PBEsol predicts that an Al-on-Ni substitution (AlNi) in MgNiSi [P4/nmm] (site fraction 1/8) (remark: doubtful) has an energy of substitution of 0.9 eV.
MS2 gives As substituting for Be in Be2Hf [P6/mmm] (1 in 24) (remark: doubtful: it includes the strain energy of another functional's geometry) an energy of substitution of -2.3 eV.
HSE06 gives a Cd-on-In substitution (CdIn) (site 3 of 3) in AgIn5 [P4/mmm] (site fraction 1/20) an energy of substitution of 0.0 eV.
HSE06 gives a N-on-O substitution (NO) in AuBaO2 [P63/mmc] (site fraction 1/16) (remark: doubtful: the cells may be in different spin or electronic states, so their differences needn't come from the stated change) an energy of substitution of 3.4 eV.
HSE06 predicts that a H-on-O substitution (HO) (next to 1 Ge and 2 Si) in ordered Ge0.5Si0.5O2 [Cmmm] (site fraction 1/16) (remark: doubtful: it includes the strain energy of another functional's geometry) has an energy of substitution of 6.8 eV.
LDA predicts that a B-on-C substitution (BC) (site 1 of 3) in C6Ti5Zr [P-3m1] (site fraction 1/24) (remark: doubtful: it includes the strain energy of another functional's geometry) has an energy of substitution of 1.1 eV.
HSE06 predicts that a Bi-on-Zr substitution (BiZr) in BaO3Zr [I4/mcm] (site fraction 1/8) has an energy of substitution of 9.1 eV.
HSE06 gives a N-on-S substitution (NS) in AgS4Zr2 [Fd-3m] (site fraction 1/32) an energy of substitution of 0.3 eV.